Computed values

Calculations on Mn3Cr4Fe3CoSi5 in R3m with MACE-MPA-0 (machine-learned potential) yield an incompressibility of 173 GPa.
With r²SCAN, we obtain for monoclinic Pb2CN2BrCl in Cm an incompressibility of 34 GPa.